We ran HSE06 on Sn2Pb3SeTe4(100) surface in No. 139 (8.9-Å-thick slab) and found that its ionization potential is 4.72 eV. When RuNb7 in No. 139 is calculated with PET-OMat-S (machine-learned potential), the volume is 17.7 Å³/atom. When a neutral titanium vacancy (3-fold site) in Al2Ta2Ti3C3 in No. 166 (40-atom simulation cell) is calculated with r2SCAN, the density of states within about 0.4 eV of the Fermi level is 0.392 states/eV per atom. We ran DD-RSH-CAM on scandium incorporated on the gallium sublattice (2-fold site) in Ga3Fe in No. 136 (1 out of 24) and found that its calculated widest gap near the Fermi level is 0.556 eV and its calculated gap between filled and empty levels is 0.556 eV.